Calculated properties

KLiSn4Cl10 (I422) | r2SCAN+rVV10 | computed smallest direct gap 3.279 eV
AsO6SbSr (P312, no. 149) | SevenNet-l3i5 (machine-learned potential) | formation energy -1.83 eV/atom
AcBiK2S4 (P2/m, no. 10) | r2SCAN-L (remark: doubtful) | hole mass (harmonic mean over directions) 1.246 m_e
Al3As4Ga2P (Imm2, no. 44) | DFT (PBEsol) | computed band gap 1.20 eV
Li2SiSrTe4 (I222, no. 23) | hybrid DFT (HSE06) | mean electron effective mass 0.32 m_e
GeS4Sb2 (R3m, no. 160) | rev-vdW-DF2 | volume 23.2 Å³/atom
LaMnPtGe2 (I-4m2), -2% biaxial strain in the (001) plane | DFT (PBEsol) | volume 18.3 Å³/atom
Ge2MoTaZr2 (Pmc21, no. 26) | DFT (r2SCAN) | volume 17.9 Å³/atom